Formula; System; Theory; Remark; ε(+1/0) above the valence band of orthorhombic-phase HfO2 [eV]
H_i near the o-HfO2(100)/a-SiO2 interface; d = 0.7 Å from interface 1 into a-SiO2, bonding: 1 O (q = +1), 1 Si (q = -1); HISS; "one site in one model; one charge is only metastable; the same calculation in HSE06 missed its lab check"; 8.01